With AM05, we obtain for BaSrAgBi in F-43m (+4.5% biaxial strain in the (111) plane, other dimensions held) a total energy per atom referenced to zero strain of 26.66 meV per atom and an avg. in-plane stress (+ = tension) of 2.607 GPa.
With optB88-vdW, we obtain for Cd3HgO4 in Pmmm, #47 (uniaxial strain ∥ [010]: +3%, transverse dimensions constant) a total energy per atom referenced to zero strain of 5.852 meV per atom and a uniaxial stress (tension positive) of 4.591 GPa.
With optB88-vdW, we obtain for Al3BN2P2 in P-4m2, #115 ((001) plane strained biaxially by +1.6%) a total energy per atom referenced to zero strain of 4.555 meV per atom and an avg. in-plane stress (+ = tension) of 3.480 GPa.
With SevenNet-l3i5 (machine-learned potential), we obtain for Sc5LaO9 in Cm, #8 (uniaxial strain ∥ [010]: -2.4%, transverse dimensions constant) a total energy per atom referenced to zero strain of 5.927 meV per atom and a uniaxial stress (tension positive) of -6.602 GPa.